Crystal, Case, Method, Remark, Result
the gas-phase dissociative ionization e⁻ + ZrH3(SH) → ZrH3 + SH⁺ + 2 e⁻, -, CCSD(T)//ωB97X-D3(BJ), not checked against measurements, thermochemical reaction threshold ΔE(0 K) 14.40 eV
"a 6-atom Ir cluster on TiN(111), with a full layer of O in the places of the next N", "lowest form found, unreacted with the surface", r2SCAN+rVV10, this method missed its lab check; an idealized termination, energy per atom above the bulk-metal reference 2.94 eV; cluster binding energy per atom with respect to atoms in vacuum (> 0 if bound) 4.64 eV